N on O's site in amorphous In-Ga-Zn oxide (In:Ga:Zn = 2:1:1), at an O site originally bonded to Zn at 1.97 Å, In at 2.16 Å, In at 2.18 Å, In at 2.26 Å, Fermi level at the conduction band minimum, against ½N2 and ½O2 / HSE06 hybrid DFT (remark: a learned potential made the glass; not checked against measurements, and a related check on crystals missed; a single hole may be bound too weakly; one site in one model) / formation energy in charge state 0 4.98 eV
dissociative electron attachment to gas-phase NiF₃ yielding F⁻ and NiF₂ / ωB97M-V//ωB97X-D3(BJ) (remark: not checked against measurements) / thermochemical threshold E_th(0 K) -1.54 eV
surface dissociation step CHCC* + * → CCC* + H* on Al/Co-terminated CoAl(110) / optB88-vdW//rev-vdW-DF2 (remark: not checked against measurements; the program warned about an electronic state) / reaction energy at infinite separation of the adsorbed species -0.05 eV
the gas-phase ion-pair formation e⁻ + InH2(AsH3) → InH2⁻ + AsH3⁺ + e⁻ / CCSD(T)//ωB97X-D3(BJ) (remark: not checked against measurements) / thermochemical threshold E_th(0 K) 8.53 eV
gaseous HfCp2Cl2 / ωB97X-D3(BJ) / magnitude of the dipole moment 4.73 D
conversion of adsorbed CHC(CF₃)O and adsorbed oxygen into adsorbed CC(CF₃)O and adsorbed OH on Ru(0001) / RPBE//rev-vdW-DF2 / activation barrier from reactants adsorbed at infinite separation 1.57 eV
Zn (P6₃/mmc), four-layer ABC-stacked (cubic) inclusion on (0001), both faces together / RPBE on r²SCAN geometries (remark: not checked against measurements) / planar fault energy 179 mJ/m²
amorphous Al₂O₃ with 7.2 F/nm², reaction Al* + 3 F* + 2 HCl(g) → Al vacancy + AlFCl2(g) + 2 HF(g) at a top Al atom (originally bonded to 2 O and 2 F), 1.11 nm² cell / ωB97M-V//r²SCAN+rVV10 (remark: r2SCAN+rVV10 missed its lab check on which materials etch; one patch of a glass that a learned potential made; the surface is metastable, as it has a lower form) / overall energy of reaction per atom etched 3.59 eV